HfGa2-type TiAl2
functional: rev-vdW-DF2
DOS within ~0.4 eV of EF: 0.454 states/eV per atom

A15 Mo3Ir, substitutional Hf on the Mo site, Hf doping level: 16.7%
functional: BLYP
DOS within ~0.4 eV of EF: 1.101 states/eV per atom

ScZr2Bi (110) surface (Cmcm), slab thickness = 8.3 Å
functional: r²SCAN
work function φ: 3.45 eV

La4YAu5 (110) surface (P4/mmm), slab thickness = 5.2 Å
functional: r²SCAN
surface energy γ: 0.84 J/m^2

Mg4IrRh3 (10-10) surface (R-3m), slab thickness = 6.3 Å
functional: r²SCAN
calculated bandgap: 0.00 eV

Mg2Zr2Zn, slab model of the (001) surface, roughly 10 angstroms thick, using the ordered phase's crystallographic axes, outermost magnesium atoms replaced by cadmium
functional: GGA-PBEsol
work function φ: 3.66 eV

PtNi6Zn2 (C2/m)
functional: vdW-DF
calculated bandgap: 0.00 eV

La2AuGe, slab model of the (110) surface, roughly 10 angstroms thick, using the ordered phase's crystallographic axes, outermost lanthanum atoms replaced by yttrium
functional: GGA-PBEsol
work function φ: 3.46 eV

CoPt2Cu (P4/mmm)
functional: DFT-LDA
magnetization M: 0.62 μ_B/atom

YRe4Si2 (001) surface (P42/mnm), slab thickness = 6.2 Å
functional: SG4
work function φ: 4.59 eV

Sc5As2Se2 (Cmce), substitutional Y on the Sc site (next to 4 As and 2 Se), 1/20 substitution
functional: GGA-PBEsol
DOS within ~0.4 eV of EF: 0.733 states/eV per atom

La2Pd4NiSb3 (P-4m2), neutral Ni-on-Sb antisite defect (5-fold site), 30-atom cell, chemical potentials of the pure elements
functional: HSE
remark: doubtful: it includes the strain energy of another functional's geometry
defect formation enthalpy ΔHf: 3.20 eV